Compound & Symmetry & Case & Method & Remark & Result \\
\hline
Sn$_3$MgO$_4$ & I4mm, tetragonal & - & DFT-HSE06 & - & calculated band-gap energy 1.5 eV \\
CuPtBa$_2$ & P2$_1$/m, monoclinic & - & DFT-r2SCAN & - & shortest interatomic distance involving Pt 2.635 Å \\
Ni$_4$PdPtFe$_2$ & Pmm2, orthorhombic & - & EAM (force field) & - & minimum optical phonon frequency ω$_{min}$ at the Γ point (imaginary modes negative) 104.0 cm⁻¹ \\
monoclinic benzene (C$_6$H$_6$) & - & at p = 1 GPa & r2SCAN+D3(BJ) & - & conduction-band effective mass 1.23 mₑ \\
MnWTi & I4mm, tetragonal & (110) in-plane biaxial strain of -1% & mBEEF & doubtful: the reference from which the result counts may be unsound & energy relative to the unstrained structure 6.187 meV per atom; average in-plane stress (σ$_{xx}$ + σ$_{yy}$)/2 (tensile > 0) -2.217 GPa \\
GeSn3S7Se & R3m & on the lattice of HfSn3S7Se & DFT-r2SCAN & - & conduction-band effective mass 0.42 mₑ \\
ordered LaInO$_2$I$_{1.5}$Br$_{0.5}$ & I4mm, tetragonal & - & rev-vdW-DF2 & - & calculated smallest valence-to-conduction band gap at the same k-point 0.458 eV \\
Cd$_3$Ir$_4$Fe & P4/mmm, tetragonal & - & MACE-MPA-0 (machine-learned potential) & - & minimum optical phonon frequency ω$_{min}$ at the Γ point (imaginary modes negative) 26.52 cm⁻¹ \\